First-principles data

A neutral copper-on-silver antisite defect (site 2 of 4) in Cu2Ag7 (C2/m, no. 12) (supercell of 36 atoms) was studied in PBEsol, where its average DOS within approximately ±0.4 eV of the Fermi level equals 0.293 states/eV per atom. Within LDA, a (110) film of AgAuHf (~8 Å thick) is found to have a WF of 4.48 eV. Within r²SCAN, the KRbN4(010) surface (C2/m, no. 12) (4.4-Å-thick slab) is found to have an average nearest-neighbor distance of 1.706 Å, a distance between the top and bottom atomic planes of the slab of 2.417 Å and a shortest interatomic contact of 1.161 Å. Pd3Fe (I4/mmm, no. 139) was studied in MEAM (force field), where its stiffness matrix element C44 equals 57.21 GPa, its νH equals 0.381, its longitudinal sound speed in the polycrystalline material equals 4.643 km s⁻¹, its transverse sound velocity vt of the polycrystalline aggregate equals 2.034 km s⁻¹ and its elastic Debye temperature θD equals 282.1 K. Within r²SCAN, a neutral S vacancy (next to 1 Ag and 3 Cr) in Ag2Cr3TaS8 (R-3m) (28-atom cell) is found to have a total magnetization of the cell of 18 μ_B and a maximum spin magnetic moment on a single atom of 2.938 μ_B. Within HSE12s, phosphorus on the sulfur site in CoTeS2 (R-3m, no. 166) (dopant: P, 7.14%) (remark: doubtful: the cells may differ in a second way, such as a distortion that only some of them made, so their differences needn't come from the stated change) is found to have an average DOS within approximately ±0.4 eV of the Fermi level of 0.179 states/eV per atom. The (11-20) surface of FrLuS2 (R-3m) (4.0 Å film) was studied in HSE06, where its ionization potential (IP) equals 5.54 eV. Within SevenNet-0 (machine-learned potential), a neutral Zn vacancy in Sc4RhZnGa2 (R-3m) (32-atom cell, from the pure elements) is found to have a defect formation enthalpy ΔHf of 1.10 eV. the InCrHf2(110) surface (P4/mmm, no. 123) (11.5-Å-thick slab) was studied in r²SCAN, where its net spin moment equals 0.36 μB/atom. Within HSE06, the PtTi(110) surface (P4/mmm, no. 123) (9.8-Å-thick slab) is found to have an average DOS within approximately ±0.2 eV of the Fermi level of 0.857 states/eV per atom. Antimony on the sulfur site in Pt2SSe (P-4m2, no. 115) (1 of 8 replaced) was studied in HSE06, where its calculated widest gap in the density of states around EF equals 1.019 eV and its calculated E_LUMO − E_HOMO equals 0.000 eV. Within AM05, silver on the strontium site in tetragonal strontium hafnate (I4/mcm, no. 140) (1 of 6 replaced) (remark: doubtful: it includes the strain energy of another functional's geometry) is found to have a substitution energy E_sub of 7.91 eV. Within PBEsol, a (11-20) film of CoFeMn2 (~7 Å thick, outermost Mn replaced by Ni) (remark: doubtful) is found to have a net spin moment of 0.83 μB/atom. Within HSE06, Ta2Te2Se (Pm, no. 6) is found to have a calculated VBM–CBM gap of 0.00 eV. Co6WNb (Pmm2, no. 25) was studied in r²SCAN, where its net spin moment equals 0.76 μB/atom. Within HSE12, lithium on the aluminum site (next to 7 Al and 5 Mn) in γ2-Al8Mn5 (1 of 16 replaced) is found to have an average DOS within approximately ±0.4 eV of the Fermi level of 0.343 states/eV per atom, a spin polarization P close to the Fermi level of -27.63 %, a total magnetization of the cell of 34.32 μ_B and a maximum spin magnetic moment on a single atom of 3.826 μ_B. Within r²SCAN, Sn4Pb4SeS5Te2 (Fmm2, no. 42) is found to have a volume per atom of 28.6 Å³/atom. the iron diantimonide(010) surface (Pnnm, no. 58) (12.9-Å-thick slab) was studied in PBEsol (remark: doubtful), where its WF equals 4.69 eV. A neutral iron vacancy in langasite-type Ba3Fe3Si2TaO14 (supercell of 46 atoms) was studied in PBEsol+DMFT (remark: not the ground state), where its max. long-lived d moment (PM state) equals 4.700 μ_B and its largest instantaneous d-shell magnetic moment equals 4.728 μ_B. Within HSE06, the Cd4MgS2Te3(11-20) surface (R3m, no. 160) (4.4-Å-thick slab) is found to have a calculated smallest direct gap of 3.047 eV. Within mBEEF, Zn3MgS3Te (Pm, no. 6) is found to have a calculated widest gap in the density of states around EF of 1.893 eV and a calculated E_LUMO − E_HOMO of 1.893 eV. Cd3MgSeSTe2 (Cm, no. 8) was studied in PBEsol, where its longitudinal sound speed in the polycrystalline material equals 3.597 km s⁻¹, its transverse sound velocity vt of the polycrystalline aggregate equals 1.697 km s⁻¹ and its elastic Debye temperature θD equals 183.9 K. the NiYLa2(110) surface (Pnma, no. 62) (8.6-Å-thick slab) was studied in LDA (remark: doubtful: it includes the strain energy of another functional's geometry), where its E_surf equals 1.06 J m-2. Within r²SCAN, the (010) surface of Ba2SrAg (Pnma) (11.1 Å film) is found to have an average nearest-neighbor distance of 3.350 Å, a distance between the top and bottom atomic planes of the slab of 9.493 Å and a shortest interatomic contact of 3.332 Å.